Q: What does ωB97M-V/SMD//B3LYP-D4 give for the aqueous cleavage of the Si-N bond of SiF3-NHSiH3 (a cluster model of silicon nitride) by acid hydrolysis with H3O⁺ (4 further explicit waters, etchant at 1 mol/L, associative path) (remark: this method missed its lab check; probably too high, as the hydronium must stay beside the bond; ωB97M-V's Si-N barriers are far below those from measured etch rates)?
A: The Gibbs free energy barrier at 25 °C (largest rise from the reactants or any preceding minimum) is 38.3 kJ mol⁻¹, the log10 of the Eyring rate constant per bond (s⁻¹) at 25 °C and 1 M etchant is 6.1 and the log10 k_Eyring (second order, per bond, k in L mol⁻¹ s⁻¹, dilute limit, 25 °C) is 6.1.

Q: What does PBEsol give for a single Bi adatom on uncoated GaAs(110) (remark: the same calculation in r2SCAN+rVV10 missed its lab check on barriers)?
A: The lowest hopping diffusion barrier is 0.289 eV and the E_d (hopping, second easiest direction) is 1.134 eV.

Q: What does r2SCAN+rVV10 give for Si/h-BN (one atom on a free-standing monolayer with a single B vacancy) (where the atom lands)?
A: The wavenumber of the guest's highest vibration in the harmonic approximation (sheet immobilised) is 613 1/cm, the 2nd highest harmonic wavenumber of the guest with the sheet frozen is 612 1/cm and the harmonic frequency of the adsorbate's 3rd highest mode (substrate held fixed) is 446 1/cm.

Q: What does PBEsol ΔSCF on r2SCAN+rVV10 geometries give for a Si atom (in SiH3; bonded to 3 H, and to O of the surface) of the adsorbed product of the step O-H* + SiH3(NiPr2) → O-SiH3* + HNiPr2 on hydroxylated monoclinic ZrO2(-111), with 2.3 terminal OH, 2.3 bridging OH and 2.3 H2O per nm² (coverage 0.75 per nm²) (remark: not checked against measurements; the product may have lower forms)?
A: The Si 2p3/2 core-level shift (CLS) referenced to Si coordinated by 3 H and N in gas-phase SiH3(NiPr2) is -0.44 eV.

Task: estimate the HSE06 result for a-In-Ga-O (In:Ga = 1:2) containing an H_i defect (N = 180 atoms, sample 7, E_F − E_CBM = 0, with respect to ½H2) (remark: a learned potential made the glass; the activation energy is too high, to judge by measurements).
Answer: formation plus migration energy for long-range diffusion, from the lowest-energy site, charge state +1 0.38 eV

Q: What does r2SCAN+rVV10 give for a C atom (bonded to 2 H, N and C; C-N 1.46 Å, C-C 1.53 Å; one of 3 alike) of intact adsorbed Hf(NEtMe)4 on pristine (0001) facet of β-phase Si3N4 (adsorbate coverage of 0.67 per nm²) (remark: the surface is metastable, as it has a lower form; partly dissociated, with a bond stretched by over 18%)?
A: The smallest bond length d(C–H) is 1.08 Å, the maximum bond distance r_max(C–H) is 1.11 Å and the height above the topmost non-hydrogen atom of the adsorbate-free surface is 4.3 Å.

Task: estimate the optB86b-vdW on r2SCAN geometries result for Sc diffusion via vacancies in AuAl2 [Fm-3m] (Al-site substitutional–vacancy pair, vacancy also on the Al site) (remark: not checked against measurements).
Answer: binding energy of the solute–vacancy pair (positive values mean binding) 0.12 eV

Q: What does PBEsol on HSE06 geometries give for Ge on the Mg site in rock-salt MgO (charge +1, spin 1/2, about Oh symmetry, nucleus: O with 1 Ge at 2.08 Å and 5 Mg at 2.13 to 2.15 Å, 2.08 Å from the atom with the most spin, mean of 6 alike) (remark: this charge is never the stable one)?
A: The a_iso(¹⁷O) is -83.5 MHz, the axial component of the ¹⁷O hyperfine tensor, (A∥ − A_iso)/2 is -13.9 MHz, the ¹⁷O quadrupolar coupling constant C_Q is -2.68 MHz and the integrated spin magnetization in the atom's Voronoi volume is 0.092 electrons.